Simulation summary

crystal  symmetry  system  method  remark  result
bare (0001) face of ruthenium  -  MoO2Cl2 adsorbed on a full inhibitor layer of acetylacetone (enol) (bound by Hacac → C5H7O2* + ½ H2; 2.5 per nm²), surface cell area 1.57 nm²  optB88-vdW//r²SCAN+rVV10  not checked against measurements  adsorption energy of the intact molecule, negative when bound -1.00 eV
amorphous In-Ga oxide (In:Ga = 2:1)  -  O atom (bonded to 2 In and 1 Ga; 2.90 Å from the defect) at an O vacancy holding one H (charge +1; as H on metal; the missing O was bonded to 2 In and 1 Ga; nearest metals In at 1.9 Å, In at 2.1 Å, Ga at 2.6 Å, Ga at 3.1 Å and Ga at 3.3 Å)  DFT-r2SCAN  not checked against measurements; a learned potential made the glass; without the cell's charged background, about 0.2 eV higher per unit of positive charge; with the core hole its sign may differ  O 1s binding energy shift in the initial-state approximation, relative to the O mean in the pristine film -0.36 eV; initial-state contribution to the O 1s binding energy shift, referenced to the same atom with no defect present 0.00 eV
zinc-blende GaSb  F-43m, No. 216  Si replacing Sb, charge state -1, free-carrier scattering neglected, defect concentration 1 × 10²⁰ cm⁻³  HSE06 (partly with r²SCAN force constants) + T-matrix and Boltzmann transport  the same calculation in r2SCAN missed its lab check on dopants that give free carriers; the defect's scattering is probably a little low  mode-averaged phonon-defect scattering rate at ν = 0.5 THz 0.029 ns⁻¹; mode-averaged phonon-defect scattering rate at ν = 1 THz 0.54 ns⁻¹; mode-averaged phonon-defect scattering rate at ν = 1.5 THz 5.8 ns⁻¹; mode-averaged phonon-defect scattering rate at ν = 2 THz 28 ns⁻¹; mode-averaged phonon-defect scattering rate at ν = 3 THz 58 ns⁻¹
bare W(110)  -  Si atom (bonded to H and 3 Cl) of intact adsorbed SiHCl3, coverage 0.88 per nm²  r²SCAN ΔSCF on r²SCAN+rVV10 geometries  its lab check passed, but had no case like this; at best metastable, as a reacted form is lower  binding energy of the Si 2p3/2 photoemission line (zero at the Fermi level, calibrated using one measured line) 103.05 eV